First-principles data

[PBE] orthorhombic CdZnGeO4 [Pmma]: CBM effective mass = 0.16 m₀
[PBE] PbSnNF, sheet, +1.2% biaxial strain in its plane: conduction band minimum below the vacuum level = 4.75 eV
[LDA] hexagonal Pd2Ge [P6_3/mmc]: DOS within ~0.2 eV of EF = 0.571 states/eV per atom
[HSE06@PBE] rhombohedral ordered In0.5Ga0.5O [R3m]: calculated direct gap Eg,dir = 0.582 eV
[PBE+D3(BJ)] trigonal Hg2Sb2Te5 [P-3m1], P-3m1 site ordering, fraction of unlike pairs = 43%: DOS within ~0.4 eV of EF = 0.418 states/eV per atom
[PET-OMAD-S (machine-learned potential)] monoclinic HfWN2 [C2/m]: bulk modulus = 294 GPa
[EAM (force field)] CoNi2Cu [P2/m], -1.2% biaxial strain in the (010) plane: strain energy = 3.349 meV atom⁻¹, average in-plane stress (σxx + σyy)/2 (tensile > 0) = -4.064 GPa
[PBEsol] glaserite-type K3NaCr2O8, +2% axial strain in the [0001] direction (remark: doubtful): CBM effective mass = 4.87 m₀